Calculated properties

- reaction (CH3)2NNH2* → N(CH3)2* + NH2* on Rh(111) precovered with 1.3 hfac per nm², 1.57 nm² cell, hfac: hexafluoroacetylacetonate: harmonic transition-state theory on RPBE//rev-vdW-DF2 (remark: any barrier to entering the layer is left out; may be too fast, as any rise to the separated fragments isn't counted) decadic logarithm of the reactive sticking coefficient at 300 °C in the absence of blocking by the layer -1.8
- (CH3)3CNH2(ads) → CH3C(CH2)(CH3)NH2(ads) + H(ads) on Ru(0001) with 1.3 nm⁻² of preadsorbed 1,5-cyclooctadiene, 1.59 nm² cell, cod: 1,5-cyclooctadiene: harmonic transition-state theory on RPBE//rev-vdW-DF2 (remark: any barrier to entering the layer is left out; may be too fast, as any rise to the separated fragments isn't counted) decadic logarithm of the reactive sticking coefficient at 300 °C in the absence of blocking by the layer -12.0
- reaction SiH3Cl* → SiH3* + Cl* on Si-terminated MnP-type RhSi(011) (axes b < a < c) precovered with 12.6 Si per nm², surface cell area 1.58 nm²: harmonic transition-state theory on RPBE//rev-vdW-DF2 (remark: the search may have missed a lower arrangement of the layer) log10 γ at 300 °C, γ = reaction probability per gas-surface collision -11.5
- MoO2I2* dissociation to MoOI2* + O* on CH3/Mo(321) with 7.2 CH3 species/nm², surface cell area 1.11 nm²: harmonic transition-state theory on optB88-vdW//rev-vdW-DF2 (remark: the same calculation in rev-vdW-DF2 missed its lab check on clean surfaces' barriers; the saddle has no imaginary mode on a rigid slab; the layer rearranges into a higher form than its reference, and a lower one may exist; the search may have missed a lower arrangement of the layer; may be too fast, as any rise to the separated fragments isn't counted) decadic logarithm of the reactive sticking coefficient at 300 °C in the absence of blocking by the layer 0.0
- the reaction WCl6* → WCl5* + Cl* on Si-terminated tetragonal WSi2(112) precovered with 14.5 Si per nm², 1.24 nm² cell: harmonic transition-state theory on optB88-vdW//rev-vdW-DF2 (remark: the same calculation in rev-vdW-DF2 missed its lab check on clean surfaces' barriers; the layer rearranges into a lower form than its reference; the search may have missed a lower arrangement of the layer) log10 γ at 300 °C, γ = reaction probability per gas-surface collision 0.0
- the reaction Si3H8* → SiH3SiHSiH3* + H* on Si-terminated C54-TiSi2(111) precovered with 3.7 N(CH3)2 per nm², 1.36 nm² cell: harmonic transition-state theory on r2SCAN+rVV10//rev-vdW-DF2 (remark: the same calculation in rev-vdW-DF2 missed its lab check on clean surfaces' barriers; the layer rearranges into a higher form than its reference, and a lower one may exist; any barrier to entering the layer is left out) decadic logarithm of the reactive sticking coefficient at 300 °C in the absence of blocking by the layer -6.8
- reaction NiCp(NO)* → Ni(cyclo[CCHCHCHCH])(NO)* + H* on Al/Ni-terminated NiAl(110) precovered with 4.3 C2H5 per nm², surface cell area 0.94 nm²: harmonic transition-state theory on rev-vdW-DF2 (remark: this method missed its lab check on clean surfaces' barriers; the barrier may be too high, as the path starts above the reactants' lowest state; the layer rearranges into a higher form than its reference, and a lower one may exist; may be too fast, as any rise to the separated fragments isn't counted) decadic logarithm of the reactive sticking coefficient at 300 °C in the absence of blocking by the layer -5.1
- reaction Ir(EtCp)(chd)* → Ir(EtCp)* + chd* on Ir(111) precovered with 5.6 NH per nm², 1.61 nm² cell, chd: 1,3-cyclohexadiene: harmonic transition-state theory on rev-vdW-DF2 (remark: this method missed its lab check on clean surfaces' barriers; the surface itself rearranges; counts from the reactant's rearranged layer; the top may be too high, as its layer is in a higher form than the reactant's; the search may have missed a lower arrangement of the layer; DFT didn't follow the whole path; may be too fast, as any rise to the separated fragments isn't counted) decadic logarithm of the reactive sticking coefficient at 300 °C in the absence of blocking by the layer -17.5
- reaction Cu(P(CH3)3)(acac)* → Cu(CH3C(O)CHC(CH2)O)(P(CH3)3)* + H* on Al-terminated θ-CuAl2(001) precovered with 15.9 Al per nm², 1.83 nm² cell, acac: acetylacetonate: harmonic transition-state theory on RPBE//rev-vdW-DF2 (remark: the surface itself rearranges; may be too fast, as any rise to the separated fragments isn't counted) log10 γ at 300 °C, γ = reaction probability per gas-surface collision -8.9
- SiH2Cl2* → SiHCl2* + H*, Co/Si-terminated CoSi(100), 3.2 Me-amd nm⁻² precoverage, 1.56 nm² cell, Me-amd: N,N'-dimethylacetamidinate: harmonic transition-state theory on r2SCAN+rVV10//rev-vdW-DF2 (remark: the same calculation in rev-vdW-DF2 missed its lab check on clean surfaces' barriers; the layer has a lower arrangement that the search missed; any barrier to entering the layer is left out; only an estimate, as no saddle converged; the slab's lower magnetic state isn't used) decadic logarithm of the reactive sticking coefficient at 300 °C in the absence of blocking by the layer 0.0
- reaction Co(EtCp)2* → Co(EtCp)* + (EtCp)* on Si-terminated CoSi2(111) precovered with 5.4 Cl per nm², surface cell area 1.49 nm²: harmonic transition-state theory on RPBE//rev-vdW-DF2 (remark: the saddle has no imaginary mode on a rigid slab; any barrier to entering the layer is left out; DFT didn't follow the whole path; the saddle is mainly another motion than the bond's breaking; may be too fast, as any rise to the separated fragments isn't counted) decadic logarithm of the reactive sticking coefficient at 300 °C in the absence of blocking by the layer -26.0
- AlH(CH3)2* ⟶ AlH(CH3)* + CH3* on Al/Ir-terminated IrAl(110) with an F areal density of 9.8 atoms per nm², surface cell area 1.02 nm²: harmonic transition-state theory on r2SCAN+rVV10//rev-vdW-DF2 (remark: the same calculation in rev-vdW-DF2 missed its lab check on clean surfaces' barriers; the layer has a lower arrangement that the search missed; the saddle has no imaginary mode on a rigid slab; the surface itself rearranges; the layer rearranges into a higher form than its reference, and a lower one may exist; the search may have missed a lower arrangement of the layer; may include a further rebuilding of the surface) decadic logarithm of the reactive sticking coefficient at 300 °C in the absence of blocking by the layer 0.0
- Ni(CO)4(ads) → Ni(CO)3(ads) + CO(ads) on NiSi2(111) (Si termination, Cl precoverage 7.8 nm⁻²), surface cell area 1.15 nm²: harmonic transition-state theory on RPBE//rev-vdW-DF2 (remark: no saddle was found on the path; may be too fast, as any rise to the separated fragments isn't counted) decadic logarithm of the reactive sticking coefficient at 300 °C in the absence of blocking by the layer -10.6
- Si3H8* dissociating to SiH3SiHSiH3* + H* on Ni/Si-terminated NiSi(111) at 1.3 iPr-amd/nm², 1.54 nm² cell, iPr-amd: N,N'-diisopropylacetamidinate: harmonic transition-state theory on r2SCAN+rVV10//rev-vdW-DF2 (remark: the same calculation in rev-vdW-DF2 missed its lab check on clean surfaces' barriers; a lower path, on which other bonds change too, may exist) decadic logarithm of the reactive sticking coefficient at 300 °C in the absence of blocking by the layer -4.2
- the reaction SiCl4* → SiCl3* + Cl* on Si-terminated NbSi2(10-12) precovered with 6.5 CH3 per nm², 1.53 nm² cell: harmonic transition-state theory on rev-vdW-DF2 (remark: this method missed its lab check on clean surfaces' barriers; the barrier may be too high, as the path starts above the reactants' lowest state; the surface itself rearranges; may include a further rebuilding of the surface; the barrier may be too low, as DFT didn't follow the whole path; may be too fast, as any rise to the separated fragments isn't counted) decadic logarithm of the reactive sticking coefficient at 300 °C in the absence of blocking by the layer -12.0
- NH3(a) → NH2(a) + H(a) on Si-terminated TaSi2(10-12) predosed to a coverage of 7.9 N atoms/nm², surface cell area 1.53 nm²: harmonic transition-state theory on r2SCAN+rVV10//rev-vdW-DF2 (remark: the same calculation in rev-vdW-DF2 missed its lab check on clean surfaces' barriers; the barrier may be too high, as the path starts above the reactants' lowest state; the surface itself rearranges; the layer rearranges into a higher form than its reference, and a lower one may exist; the search may have missed a lower arrangement of the layer; may include a further rebuilding of the surface; any barrier to entering the layer is left out) decadic logarithm of the reactive sticking coefficient at 300 °C in the absence of blocking by the layer -0.3
- the reaction AlH2(Me-amd)* → AlH2* + Me-amd* on Al-terminated RuAl(100), Me-amd: N,N'-dimethylacetamidinate: harmonic transition-state theory on RPBE//rev-vdW-DF2 (remark: the saddle is mainly another motion than the bond's breaking) log10 γ at 300 °C, γ = reaction probability per gas-surface collision -1.7
- reaction CO2* → CO* + O* on Ru/Si-terminated CsCl-type RuSi(110) precovered with 6.2 CO per nm², surface cell area 0.97 nm²: harmonic transition-state theory on optB88-vdW//rev-vdW-DF2 (remark: the same calculation in rev-vdW-DF2 missed its lab check on clean surfaces' barriers; any barrier to entering the layer is left out) decadic logarithm of the reactive sticking coefficient at 300 °C in the absence of blocking by the layer -3.4
- the reaction AlH3(N(CH3)3)* → AlH3* + N(CH3)3* on Al/Sc-terminated Al3Sc(111) precovered with 2.5 acac per nm², 2.03 nm² cell, acac: acetylacetonate: harmonic transition-state theory on optB88-vdW//rev-vdW-DF2 (remark: the same calculation in rev-vdW-DF2 missed its lab check on clean surfaces' barriers; the barrier may be too high, as the path starts above the reactants' lowest state; may be too fast, as any rise to the separated fragments isn't counted) decadic logarithm of the reactive sticking coefficient at 300 °C in the absence of blocking by the layer -8.3
- Al(CH3)2Cl(ad) → Al(CH3)2(ad) + Cl(ad) on Al/Rh-terminated RhAl(110) precovered with 11.9 × 10¹⁴ F atoms/cm², surface cell area 1.01 nm²: harmonic transition-state theory on optB88-vdW//rev-vdW-DF2 (remark: the same calculation in rev-vdW-DF2 missed its lab check on clean surfaces' barriers; the layer has a lower arrangement that the search missed; the surface itself rearranges; may include a further rebuilding of the surface; any barrier to entering the layer is left out; may be too fast, as any rise to the separated fragments isn't counted) decadic logarithm of the reactive sticking coefficient at 300 °C in the absence of blocking by the layer 0.0
- reaction Pt(CH3)2(CO)2* → Pt(CH3)(CO)2* + CH3* on Si-terminated PtSi(011) (axes b < a < c) precovered with 5.7 Cl per nm², surface cell area 1.58 nm²: harmonic transition-state theory on rev-vdW-DF2 (remark: this method missed its lab check on clean surfaces' barriers; may be too fast, as any rise to the separated fragments isn't counted) decadic logarithm of the reactive sticking coefficient at 300 °C in the absence of blocking by the layer -18.5